Computed values

When a neutral vacant tellurium site in orthorhombic AuAsTe in #62 (24 atoms per supercell) is calculated with AM05, the density of states within about 0.4 eV of the Fermi energy is 0.361 states/eV per atom.

We ran SevenNet-0 (machine-learned potential) on a neutral antimony antisite on the manganese site (next to 2 Mn, 3 Sb and 3 Sn) in hexagonal Mn$_4$SnSb$_3$ in #187 (pure-element reservoirs, 32-atom supercell) and found that its formation energy is 0.73 eV.

We ran HSE06@PBE on rhombohedral ordered Hg$_{0.5}$Mg$_{0.5}$Te in #160 and found that its calculated direct gap E$_g$,dir is 0.948 eV.

We ran optPBE-vdW on monoclinic ordered InSe$_{0.5}$S$_{0.5}$(100) surface in #10 (thickness t = 13.9 Å) (remark: doubtful: it includes the strain energy of another functional's geometry) and found that its γ$_{surf}$ is 0.69 J/m².

When AlB2-type VB$_2$ is calculated with hybrid DFT (HSE06), the density of states within about 0.2 eV of the Fermi energy is 0.306 states/eV per atom and the ⟨v$_F$⟩ is 6.129 10⁵ m/s.

We ran sX-LDA on orthorhombic KSnH(100) surface in #40 (thickness t = 9.3 Å) and found that its calculated energy band gap is 0.36 eV.

We ran DFT (r2SCAN) on a neutral vacant zirconium site (14-fold site) in rhombohedral Zr$_3$Ru$_4$Ga in #166 (pure-element reservoirs, 32-atom supercell) and found that its formation energy is 5.00 eV.

When orthorhombic Ag$_2$In$_4$AsPTe$_4$ in #21 is calculated with PET-OMAD-S (machine-learned potential), the polycrystalline transverse sound velocity is 1.782 km s⁻¹ and the Debye temperature Θ$_D$ from the average sound velocity is 189.5 K.

When monoclinic ZrNbNiP(010) surface in #11 (thickness t = 3.6 Å) is calculated with r2SCAN+rVV10, the γ$_{surf}$ is 2.54 J/m².

We ran r2SCAN+D3(BJ) on monoclinic ZrNbSe$_2$Te$_2$ in #10 and found that its density of states within about 0.4 eV of the Fermi energy is 0.510 states/eV per atom.

We ran DFT (r2SCAN) on tetragonal MgCu$_4$P$_2$ in #136 and found that its volume per atom is 13.5 Å^3/atom.

We ran vdW-DF-C09 on rhombohedral Ca$_4$Tl$_4$S$_4$Br$_3$Cl in #160 and found that its electron effective mass m* is 1.28 m0.

When Ta substituting for Nb in A15 Nb3Sn in Pm-3n (1 in 24) is calculated with r2SCAN+SOC (remark: doubtful: the cells may differ in a second way, such as a distortion that only some of them made, so their differences needn't come from the stated change), the density of states within about 0.4 eV of the Fermi energy is 1.070 states/eV per atom.

When the (001) surface of Fr4RbBr5 in Immm (12.8 Å film) is calculated with DFT (r2SCAN), the EA is 1.56 eV.

When V substituting for Ti in ScTiNi in P-62m (1 in 9) is calculated with DFT (r2SCAN), the density of states within about 0.4 eV of the Fermi energy is 0.743 states/eV per atom, the spin polarization around the Fermi energy is 1.04 %, the cell spin magnetic moment is 1.026 Bohr magnetons and the maximum atom-resolved spin moment is 1.532 Bohr magnetons.

We ran DFT (r2SCAN) on a neutral boron interstitial in trigonal Ta$_5$NbC$_6$ in #164 (pure-element reservoirs, 48-atom supercell) and found that its formation energy is 3.60 eV.